r2SCAN gives CaLa2Ni4In2 [#12] a plasma frequency of 3.04 eV, a rms Fermi velocity of 3.26 ×10⁵ m/s, a resistivity times mean free path of 19.0 ×10⁻¹⁶ Ω m², a lowest plasma frequency of 2.34 eV, a highest plasma frequency of 3.82 eV and a resistivity times mean free path along best axis of 13.0 ×10⁻¹⁶ Ω m².
r2SCAN+U predicts that CuZn2IrO6 [#14] has a plasma frequency of 0.28 eV, a rms Fermi velocity of 1.07 ×10⁵ m/s, a resistivity times mean free path of 794 ×10⁻¹⁶ Ω m², a lowest plasma frequency of 0.18 eV, a highest plasma frequency of 0.34 eV and a resistivity times mean free path along best axis of 588 ×10⁻¹⁶ Ω m².
r2SCAN predicts that Pt2CuAu8 [#12] has a plasma frequency of 6.30 eV, a rms Fermi velocity of 8.99 ×10⁵ m/s, a resistivity times mean free path of 11.7 ×10⁻¹⁶ Ω m², a lowest plasma frequency of 6.06 eV, a highest plasma frequency of 6.65 eV and a resistivity times mean free path along best axis of 10.8 ×10⁻¹⁶ Ω m².
r2SCAN predicts that Cr4PtGa17 [F-43m] has a plasma frequency of 1.44 eV, a rms Fermi velocity of 1.87 ×10⁵ m/s and a resistivity times mean free path of 47.5 ×10⁻¹⁶ Ω m².
r2SCAN gives CrRh2 [#63] a plasma frequency of 3.62 eV, a rms Fermi velocity of 2.81 ×10⁵ m/s, a resistivity times mean free path of 12.1 ×10⁻¹⁶ Ω m², a lowest plasma frequency of 2.48 eV, a highest plasma frequency of 4.66 eV and a resistivity times mean free path along best axis of 8.20 ×10⁻¹⁶ Ω m².
r2SCAN predicts that Y2PdZn2 [#12] has a plasma frequency of 3.20 eV, a rms Fermi velocity of 3.69 ×10⁵ m/s, a resistivity times mean free path of 19.5 ×10⁻¹⁶ Ω m², a lowest plasma frequency of 2.13 eV, a highest plasma frequency of 4.06 eV and a resistivity times mean free path along best axis of 12.7 ×10⁻¹⁶ Ω m².
r2SCAN gives MgZn4Sn [#216] a plasma frequency of 8.54 eV, a rms Fermi velocity of 12.0 ×10⁵ m/s and a resistivity times mean free path of 8.46 ×10⁻¹⁶ Ω m².
r2SCAN gives Mg2Pd3Ag3 [#47] a plasma frequency of 5.58 eV, a rms Fermi velocity of 10.2 ×10⁵ m/s, a resistivity times mean free path of 16.8 ×10⁻¹⁶ Ω m², a lowest plasma frequency of 5.33 eV, a highest plasma frequency of 5.88 eV and a resistivity times mean free path along best axis of 15.5 ×10⁻¹⁶ Ω m².
r2SCAN predicts that La3NiIn [#12] has a plasma frequency of 2.22 eV, a rms Fermi velocity of 2.80 ×10⁵ m/s, a resistivity times mean free path of 29.4 ×10⁻¹⁶ Ω m², a lowest plasma frequency of 2.06 eV, a highest plasma frequency of 2.41 eV and a resistivity times mean free path along best axis of 24.9 ×10⁻¹⁶ Ω m².
r2SCAN predicts that Ca5Rh2Bi [#140] has a plasma frequency of 2.26 eV, a rms Fermi velocity of 3.38 ×10⁵ m/s, a resistivity times mean free path of 35.1 ×10⁻¹⁶ Ω m², a lowest plasma frequency of 1.98 eV, a highest plasma frequency of 2.39 eV and a resistivity times mean free path along best axis of 31.4 ×10⁻¹⁶ Ω m².
r2SCAN predicts that Y4CSe [#15] has a plasma frequency of 1.79 eV, a rms Fermi velocity of 2.40 ×10⁵ m/s, a resistivity times mean free path of 39.4 ×10⁻¹⁶ Ω m², a lowest plasma frequency of 0.81 eV, a highest plasma frequency of 2.37 eV and a resistivity times mean free path along best axis of 22.4 ×10⁻¹⁶ Ω m².
r2SCAN gives TaNb2Mo [#139] a plasma frequency of 7.43 eV, a rms Fermi velocity of 5.78 ×10⁵ m/s, a resistivity times mean free path of 5.72 ×10⁻¹⁶ Ω m², a lowest plasma frequency of 6.87 eV, a highest plasma frequency of 7.69 eV and a resistivity times mean free path along best axis of 5.31 ×10⁻¹⁶ Ω m².